MgScAlTe4 (space group I-4), -0.5% uniaxial strain along [110] / HSE / calculated electronic band gap 2.13 eV
ScCo3B2 (space group P6/mmm) / WC / DOS within ~0.2 eV of EF 0.509 states/eV per atom